Simulation summary

Formula & Case & Functional & Remark & ¹⁷O quadrupole coupling constant (C_Q) [MHz] \\
\hline
reduced-density amorphous InGaZnO$_{4}$ (ρ = 4.75 g cm⁻³) & O atom (bonded to 2 In and 1 Zn at 1.93 to 2.06 Å), no defects, quench #4 & r2SCAN with semicore states & such values missed their lab check; a learned potential made the glass & 5.65 \\